Calculated properties

| crystal | symmetry | system | method | Bader charge of O (one atom 1.8 Å from the defect's centre) [e] | Bader charge of O (one atom 2.0 Å from the defect's centre) [e] | Bader charge of Si (one atom 2.0 Å from the defect's centre) [e] | Bader charge of O (one atom 2.2 Å from the defect's centre) [e] | Bader charge of Si (one atom 3.1 Å from the defect's centre) [e] | Bader charge of O (one atom 3.2 Å from the defect's centre) [e] |
|---|---|---|---|---|---|---|---|---|---|
| alpha-quartz SiO2 | P3221 | S on O's site next to interstitial Na, charge -1 | r²SCAN | -1.65 | -1.64 | 1.95 | -1.64 | 3.11 | -1.64 |